Q: What does r2SCAN+D3(BJ)-ATM give for tetragonal barium zirconate in I4/mcm (under +3% shear between [110] and [001])?
A: The static k value is 49.
Experimentally, unstrained BaZrO3 (cubic perovskite, Pm-3m) has a static permittivity of 43.

Task: estimate the GGA-PBEsol result for trigonal H6 In1 Na1 Ru1 in P312.
Answer: density 4.020 g/cm³, nearest-neighbor distance averaged over all atoms 1.792 Å, cell length a 4.676 Å, unit-cell parameter c 5.343 Å and mean Na-site bond distance (CN = 6) 2.236 Å

Q: What does PET-MAD-S 1.6 (machine-learned potential) give for Cu2HgSnSeS2Te in Cm?
A: The volume per atom is 24 A^3/atom.

Task: estimate the HISS result for Zr4N2TeSe in P-6m2.
Answer: calculated band gap 0.0 eV

Q: What does HISS+SOC give for Al2ScZn in F-43m (on the lattice of Mg2ScZn) (remark: doubtful)?
A: The N(E) within ~0.2 eV of EF is 0.706 states/eV per atom and the average Fermi velocity is 6.697 10⁵ m/s.

Task: estimate the DFT-LDA result for trigonal C1 Ge1 Si10 in P3m1 (biaxially strained by -3% in the (0001) plane, cell otherwise fixed).
Answer: total energy per atom referenced to zero strain 26.03 meV/atom and ⟨σ∥⟩ (tension positive) -8.124 GPa

Q: What does r2SCAN meta-GGA give for NiTa2S6 in P42/mnm?
A: The N(E) within ~0.4 eV of EF is 0.410 states/eV per atom and the maximum phonon frequency at Γ (simulation cell) is 443.4 cm^-1.

Q: What does TM give for Ag2ZnI4 in P-42m?
A: The volume per atom is 35 A^3/atom.

Q: What does HSE06 hybrid DFT give for trigonal Ca1 I6 Rb1 Sb1 in P312 (+1.5% (0001) biaxial strain)?
A: The cell length a is 8.084 Å, the unit-cell parameter c is 7.971 Å, the density is 3.713 g/cm³, the nearest-neighbor distance averaged over all atoms is 3.130 Å, the shortest Rb nearest-neighbour distance is 3.751 Å and the maximum first-shell bond length around rubidium is 3.751 Å.

Q: What does SevenNet-l3i5 (machine-learned potential) give for CdGeIn4O8 in R3m (remark: without LO-TO splitting)?
A: The ω_max(Γ) is 560 cm^-1.

Q: What does HSE06 hybrid DFT give for LiLaAg2P2 in P-3m1?
A: The volume per atom is 19 A^3/atom.

Q: What does SevenNet-l3i5 (machine-learned potential) give for cubic Bi1 F6 Y1 in Fm-3m?
A: The volume per atom is 22 A^3/atom.

Task: estimate the EAM (force field) result for tetragonal Au1 Ni5 in P4/mmm.
Answer: K0 151 GPa

Q: What does LDA (VWN) give for hexagonal Cu1 In1 Sn1 in P63mc?
A: The N(E) within ~0.2 eV of EF is 0.442 states/eV per atom.

Q: What does r2SCAN meta-GGA give for Na2RbPS4 in I-42m?
A: The minimum optical phonon frequency ω_min at the Γ point (imaginary modes negative) is 59.99 cm^-1, the orientationally averaged electronic relative permittivity εr,∞ is 3.369, the polarization-averaged long-wavelength refractive index is 1.835 and the linear birefringence (e-ray index minus o-ray index) is 0.010.

Q: What does r2SCAN+rVV10 give for Ge3SiO8 in Pmmm?
A: The volume per atom is 9 A^3/atom.

Q: What does r2SCAN+SOC give for tetragonal Ag1 Cu5 Ru2 in P4/mmm?
A: The volume per atom is 13 A^3/atom.

Task: estimate the r2SCAN meta-GGA result for rhombohedral Ir1 La2 Te1 in R-3m.
Answer: volume per atom 30 A^3/atom

Q: What does SOGGA11 give for In6AlP7 in I-4m2 (remark: doubtful: it includes the strain energy of another functional's geometry)?
A: The formation enthalpy is -0.3 eV per atom.

Q: What does r2SCAN meta-GGA give for rhombohedral Al1 Ga3 O8 Zn2 in R-3m (-1.5% (0001) biaxial strain)?
A: The cell length a is 5.774 Å, the unit-cell parameter c is 14.38 Å, the density is 5.937 g/cm³, the nearest-neighbor distance averaged over all atoms is 1.936 Å, the shortest Zn nearest-neighbour distance is 1.947 Å and the maximum first-shell bond length around zinc is 1.954 Å.

Task: estimate the vdW-DF-cx result for trigonal S3 Se3 Ti1 Zr2 in P3m1 (remark: doubtful: it includes the strain energy of another functional's geometry).
Answer: formation enthalpy -1.4 eV per atom

Q: What does HSE06+BSE give for rhombohedral Br1 Cl2 La1 in R-3m (remark: doubtful)?
A: The binding energy of the first direct exciton is 0.972 eV, the spectral position of the lowest-energy bright exciton is 3.731 eV and the BSE refractive index at 589 nm is 2.037.

Q: What does r2SCAN meta-GGA give for Y2SbSe in R-3m (on the lattice of Sc2SbSe)?
A: The N(E) within ~0.2 eV of EF is 0.322 states/eV per atom and the average Fermi velocity is 7.325 10⁵ m/s.

Q: What does HSE06 hybrid DFT give for LaYGa2 in P4/mmm?
A: The K0 is 62 GPa.

Task: estimate the PBEsol+DMFT result for tetragonal Al1 Cu1 Ni1 in P4mm.
Answer: largest long-lived d-shell local moment in the paramagnetic state 0.226 μB, maximum instantaneous local moment of a d shell 1.002 μB and m*/m_band 1.544

Task: estimate the HSE06@PBE result for cubic Al1 B3 N4 in P-43m.
Answer: calculated lowest direct bandgap 5.002 eV

Task: estimate the LAK result for hexagonal Cd3 S2 Te1 in P63mc (remark: doubtful: it includes the strain energy of another functional's geometry).
Answer: formation enthalpy -0.8 eV per atom

Task: estimate the r2SCAN meta-GGA result for CrVO4-type indium phosphate.
Answer: minimum optical phonon frequency ω_min at the Γ point (imaginary modes negative) 90.89 cm^-1, lattice thermal conductivity (κxx + κyy + κzz)/3 at room temperature 10.15 W/(m·K) and mean κ_lat of the monoisotopic crystal at room temperature 10.16 W/(m·K)

Task: estimate the GGA-PBEsol result for tetragonal Cu1 Nb1 Pt1 Rh1 in I-4m2.
Answer: calculated band gap 0.0 eV

Task: estimate the r2SCAN meta-GGA result for hexagonal silver copper sulfide in P63/mmc (cell parameters taken from NaCuS) (remark: without LO-TO splitting).
Answer: ω_max(Γ) 226 cm^-1

Task: estimate the GGA-PBEsol result for Nb2GeC MAX phase in P63/mmc.
Answer: volume per atom 14 A^3/atom

Q: What does PET-OMAD-S (machine-learned potential) give for rhombohedral As1 I1 Pb2 in R-3m?
A: The c44 is 22.10 GPa, the ν_VRH is 0.318, the polycrystalline longitudinal sound velocity is 2.623 km s⁻¹, the transverse wave speed cT in a polycrystalline solid is 1.356 km s⁻¹ and the elastic Debye temperature θD is 142.6 K.